First-principles data

PET-OMAD-S (machine-learned potential) gives W4Os8GaSn3 in I4/mmm (remark: doubtful: the cell and its end members may not have kept one structure) a mixing enthalpy with respect to P4/mmm WOs2Ga and P4/mmm WOs2Sn of 8.998 meV/atom.